Computed values

rhombohedral Ba2NiZn (R3m, #160), gap: HSE06 by an index that was given by hand (remark: with an index that was given by hand) → mask's difference in best focus between two pitches 20.3 nm, thickness for an optical density of 3 at 193 nm 149 nm, contrast of the mask's dense lines 97.3 %, film's refractive index n at 193 nm 0.80, film's extinction coefficient k at 193 nm 0.74